| Crystal | Case | Theory | Remark | Result |
|---|---|---|---|---|
| amorphous SiO2 with 4.1 OH per nm² | reaction O-H* + SiHMe(OEt)2 → O-SiHMe(OEt)* + EtOH (first ligand exchange), 1.45 nm² cell | ωB97M-V//r2SCAN+rVV10 | r2SCAN+rVV10 missed its lab check on barriers; one patch of a glass that a learned potential made | activation barrier relative to the adsorbed state 1.30 eV; relative energy of the transition state (zero = separated reactants) 0.00 eV; ΔE‡_rev (adsorbed products) 1.29 eV |
| H-terminated Si(111) (one H per surface Si atom) | etch step (*Si)SiH2F + HF(g) + H2O(g) → *SiH + H2O(g) + SiH2F2(g) (HF breaking the last Si-Si back bond, with H2O as the proton's relay), supercell cross-section 1.15 nm² | rev-vdW-DF2//r2SCAN+rVV10 | r2SCAN+rVV10 missed its lab check on barriers | activation barrier relative to the adsorbed reactants 0.98 eV; transition state energy ETS referenced to the free reactants 0.21 eV; ΔE‡_rev (adsorbed products → TS) 1.74 eV |